Calculated properties

Calculations on Co₇Ge [Fm3̄m] with HSE06 yield a magnetic moment of 1.48 μB per atom.
Calculations on V₃MoS₅Se₃ [P3m1] (cell parameters taken from W₃MoS₅Se₃) with optB86b-vdW yield a magnetic moment of 0.21 μB per atom.